Within r2SCAN meta-GGA, In2TeS in Ima2 (at 2 GPa) is found to have a theoretical E_gap of 0.00 eV.